Simulation summary

- m-HfO2, substitutional Ir on the Hf site (Ir_Hf), net spin 1 μB at charge -4 and 0 μB at charge -5, in a metastable form at charge -4: DD-r2SCAN (remark: it has rearranged away from the named sites; one charge is never the lowest (negative U); an unsure charge correction) configuration coordinate displacement ΔQ for the -4/-5 transition 3.63 amu^½ Å, ΔR_max between charge states -4 and -5 0.17 Å
- beta-Si3N4, substitutional Os on the Si site (Os_Si), net spin 1 μB at charge -1 and 0 μB at charge -2, in a metastable form at charge -1: HISS (remark: one charge is never the lowest (negative U); the spin is unsure) configuration coordinate displacement ΔQ for the -1/-2 transition 2.36 amu^½ Å, ΔR_max between charge states -1 and -2 0.16 Å
- 4H-SiC, substitutional Cd on the Si site (Cd_Si), on the hexagonal site of Si, net spin 3 μB at charge +1 and 2 μB at charge 0: HISS configuration coordinate displacement ΔQ for the +1/0 transition 0.90 amu^½ Å, ΔR_max between charge states +1 and 0 0.06 Å
- diamond cubic Si (Fd-3m), interstitial Ge, net spin 0 μB at charge +2 and 1 μB at charge +1: HISS (remark: one charge is never the lowest (negative U)) configuration coordinate displacement ΔQ for the +2/+1 transition 3.80 amu^½ Å, ΔR_max between charge states +2 and +1 0.41 Å
- alpha-quartz SiO2, Au interstitial (Au_i), net spin 1 μB at charge 0 and 0 μB at charge -1, in a metastable form at charge 0: HISS (remark: one charge is never the lowest (negative U)) configuration coordinate displacement ΔQ for the 0/-1 transition 3.16 amu^½ Å, ΔR_max between charge states 0 and -1 0.24 Å